| formula | space group | case | functional | remark | result |
|---|---|---|---|---|---|
| W5Si3 | I4/mcm | O at a vacancy of W near W on Si's site, replacing one 8h Si atom | r²SCAN | not checked against measurements; may not be converged with the cell's size | formation energy relative to that of off-center O on Si's site, at the 8h Si site -0.50 eV |
| third saddle point along the reaction coordinate for Ge–Si cleavage by OH⁻ in water (SiGe modeled as a Ge(SiH3)(OH)2-SiH3 cluster) | - | 6 further explicit waters, etchant at 1 mol/L, associative path; at this point: H transfer | B3LYP-D4/C-PCM | - | distance between the central Ge and the leaving Si 4.074 angstrom; magnitude of the imaginary wavenumber 1115 1/cm |
| CuAu-type InGaAs2 | - | point defect As_Ga, net spin 0 μB at charge +2 and 1 μB at charge +1 | HISS | such values missed their lab check | energy released on relaxing charge state +2 from the equilibrium geometry of charge state +1 to its own 0.19 eV; SHR in charge state +2, from the geometry of charge state +1 10; effective mode energy in charge state +2, one-dimensional +2/+1 configuration coordinate 18 meV; energy released on relaxing charge state +1 from the equilibrium geometry of charge state +2 to its own 0.19 eV; SHR in charge state +1, from the geometry of charge state +2 11; effective mode energy in charge state +1, one-dimensional +2/+1 configuration coordinate 18 meV |
| excess Co atom in non-crystalline SnO2 | - | charge +3, mean over cells' lowest sites | r²SCAN | a learned potential made the glass | QB(Co) 1.59 e; spin moment of the whole cell (N↑ − N↓) 3 Bohr magnetons |
| decomposition of surface-bound cyclo[CH(SiH)CHCHCHCH] to surface cyclopentadienyl and surface SiH on CoSi2(110) terminated by both Co and Si | - | - | rev-vdW-DF2 | not checked against measurements | ΔrE for separately adsorbed species -0.42 eV |
| β-Si3N4(0001) with 6.0 NH2 and 6.0 NH per nm², after adsorbing 5.3 HF per nm² | - | 1.50 nm² cell | r2SCAN+rVV10 | from a provisional projection | average H–N ICOHP of added H bonded to 1 N -8.43 eV; mean BO(H–N) by ICOBI, added H bonded to 1 N 0.78 |
| solid C4HF10Sb (SMILES FC(F)(F)[C](F)(F)[SbH][C](F)(F)C(F)(F)F) | - | molecular crystal, space group P21/c, 4 formula units per primitive cell, an ordered model of a disordered crystal | rev-vdW-DF2 | - | mean Sb–C bond distance 2.271 angstrom; minimum intermolecular Sb–F distance 3.45 angstrom; minimum intermolecular Sb–H distance 3.57 angstrom; minimum intermolecular F–F distance 2.90 angstrom |
| alpha-cristobalite SiO2(101) with mixed OSiMe3/OH termination (2.4 and 2.4 groups/nm², respectively) | - | band of the O-H stretch of OH bonded to Si (2 modes per cell) at the reacting site before the step O-H* + HfCl4 → O-HfCl3* + HCl, 1.6 nm² cell | GGA-PBEsol | one of several forms of this termination | d_avg of the bonds involved in the stretching mode 0.974 angstrom |
| polar-face SiO2/4H-SiC structure with one Si atom near the interface replaced by La | - | 0.9 Å into the 4H-SiC from interface 2, the C face, (000-1), of 4H-SiC against SiO2, at a site bonded to 4 C | HSE | one site in one model; shallow levels aren't counted; includes a wider rearrangement of the stack; its depth differs with its charge | equilibrium charge state for EF = E_VBM of 4H-SiC 1 e; defect charge state with the Fermi level at the conduction band edge of 4H-SiC -3 e |
| Ir | Fm-3m | cobalt impurity atom on the (111) facet, unreconstructed, with the B step (close-packed, with a triangular microfacet), on the vicinal (332) surface with terraces 12.5 Å wide, one Co per 8.1 Å of step, with Co in place of a top-layer Ir atom at the step's foot | GGA-PBEsol | - | local magnetic moment on Co 1.3 Bohr magnetons |
| N_O near the a-HfO2/a-In3GaZn2O8 interface | - | 0.5 Å into the amorphous In3GaZn2O8 from interface 1, at a site bonded to 1 Ga + 1 Hf + 1 Zn, Fermi level at the VBM of amorphous In3GaZn2O8, against N2 molecules and O2 molecules | HSE | one site in one model; not checked against measurements | defect formation energy E_f for q = +1 3.68 eV; defect formation energy E_f for q = 0 4.95 eV |
| Ga/P co-substituted Pca2₁ Hf0.5Zr0.5O2 (Ga on 6.25% of cation sites, P on 6.25% of cation sites) | - | stress-free, one quasi-random Hf14Zr14Ga2P2O64 cell | HSE | not checked against measurements | computed bandgap (counting any defect levels) 5.45 eV |
| wurtzite AlN | - | Mg_Al-H_i pair, charge +1, spin 1/2, about Cs symmetry, nucleus: H with 1 N at 1.03 Å, part of the defect, 4.31 Å from the atom with the most spin | HSE | - | ¹H A-tensor principal component of least magnitude -1.00 MHz; ¹H A-tensor principal component of second-largest magnitude 1.25 MHz; largest-magnitude principal value of the ¹H hyperfine tensor -1.39 MHz |
| clean nickel (111) surface | - | ordered monolayer of the carboxylic acid C13H10O2 (R-COOH → RCOO* + ½ H2, R = biphenyl-4-yl) | optB88-vdW on rev-vdW-DF2 geometries | not checked against measurements; a small difference, which magnifies errors | energy change per molecule added on taking the packing density from 3.21 to 3.85 per nm² (negative if energy is released) -2.6 eV; energy change per molecule added on taking the packing density from 3.85 to 4.81 per nm² (negative if energy is released) -2.1 eV |
| amorphous Ga2O3 | - | Ga atom (bonded to 6 O; 3.13 Å from the defect) at an O vacancy (charge +2; the missing O was bonded to 3 Ga; nearest metals Ga at 2.1 Å, Ga at 2.1 Å, Ga at 2.2 Å, Ga at 3.1 Å and Ga at 3.1 Å) | HSE06 on r2SCAN geometries | such values missed their lab check; a learned potential made the glass | gallium-71 quadrupolar coupling C_Q 10.6 MHz |
| In2O3(111) (bixbyite, clean surface) | - | I atom (in H2ISi; bonded to Si) of reacted SiH2I2 (split into H2ISi (on O) and I (on In)), coverage 0.56 per nm² | PBEsol ΔSCF on r2SCAN+rVV10 geometries | not checked against measurements; other products may be lower | I 3d5/2 core-level shift (CLS) from the line of I bound to Si in gas-phase SiH2I2 -0.54 eV |
| Cu diffusion along the coincidence interface of Ru(0001) with bcc Ta(110) | - | matched at 6:5 surface cells, rotated by 19.5°, Ta strained by 0.2% and -1.8% | r²SCAN | this method missed its lab check; an idealized interface; metastable, as the host can rebuild around the defect | ΔE for moving the solute from its most stable bulk Ru site to the segregation site (negative = downhill) -0.51 eV |
| RhO(acac) adsorbed on Rh(100) | - | acac: acetylacetonate | r2SCAN+rVV10//rev-vdW-DF2 | the same calculation in rev-vdW-DF2 missed its lab check | formation energy (reference phases: Rh(s), CH4(g), H2O(g), H2(g)) 4.80 eV |
| Ru2Si | Pnma | freestanding NW (wire axis ∥ [010], D = 0.61 nm), 9 atoms per repeat, as Ru6Si3 | PBEsol on rescaled r2SCAN geometries | - | highest atom-resolved magnetic moment 1.01 Bohr magnetons; minimum atomic magnetic moment m_min (negative when opposite to the largest moment) -0.01 Bohr magnetons; summed site magnetic moments Σm_i per 9-atom cell 2.78 Bohr magnetons |
| a 5-atom Mn cluster on Ag(111) | - | lowest form found, unreacted with the surface | GGA-PBEsol | the same calculation in r2SCAN+rVV10 missed its lab check | energy gain per atom on clustering of isolated adatoms (positive if clustering is favourable) 0.56 eV; reaction energy for cluster(N) → cluster(N−1) + isolated adatom, all adsorbed 0.87 eV; energy released per atom on forming the adsorbed cluster from free gas-phase atoms (positive if exothermic) 2.86 eV; E_frag (3 + 2 atoms, fragments adsorbed) 1.44 eV |
| α-Al2O3 | - | Ga_Al-Ga_Al pair, charge +1, spin 1/2, about C1 symmetry, nucleus: Al with 6 O at 1.84 to 1.96 Å, 1.91 Å from the atom with the most spin | DD-PBE0 on HSE06 geometries | the isotropic part lacks core polarization | isotropic hyperfine parameter a for ²⁷Al -15.9 MHz; axial part b of the aluminum-27 hyperfine interaction (A∥ = A_iso + 2b) 0.98 MHz |
| amorphous InGaZnO4 with 6.9 OH/nm² | - | loss peak (mostly the O-H stretch of hydrogen-bonded OH bonded to Al and In) in the infrared difference spectrum (after less before, reacting groups only, field normal to the surface, 20 cm-1 line width) of the step O-AlCl2* + H2O → O-AlCl(OH)* + HCl (earlier: AlCl3 monomer binds at O-H and loses Cl as HCl), 1.2 nm² cell | r2SCAN+rVV10 | such values missed their lab check in r2SCAN+rVV10; one small patch, and a learned potential made the glass; noisy force constants; the product may have lower forms | band position (harmonic approximation) 3057 1/cm |
| Al(CH3)3* dissociation into Al(CH3)2* and CH3* on Cl-precovered Mo(321) (7.2 Cl/nm²) | - | 1.11 nm² cell | rev-vdW-DF2 | the layer rearranges into a higher form than its reference, and a lower one may exist | Al-C bond length in the transition state (breaking bond) 3.04 angstrom; magnitude of the imaginary frequency at the transition state in the rigid-slab approximation 39 1/cm; Bader charge on the adsorbate in the transition state (net) -0.03 e; zero-point vibrational energy correction to the forward reaction barrier -0.04 eV |
| HfO2 | Pca21 | Sc on Hf's site next to interstitial H, charge -1, spin 1/2, about C1 symmetry, nucleus: Sc with 7 O at 2.11 to 2.31 Å and 1 H at 2.39 Å, part of the defect, 2.39 Å from the atom with the most spin | PBEsol on HSE06 geometries | not checked against measurements; this charge is never the stable one; the electron may be partly the host's own | e²qQ/h of ⁴⁵Sc -10.1 MHz |